Computed values

- Hf4GeC2 in #63: r2SCAN meta-GGA calculated band gap Eg 0.00 eV